First-principles data

With DFT (PBEsol), we obtain for Li2InCd (Fm-3m) (remark: without LO-TO splitting) a highest zone-center phonon of 326 cm-1. With DFT (PBEsol), we obtain for BaSnHf₂O₆ (P4/mmm) a formation energy of -2.9 eV/atom.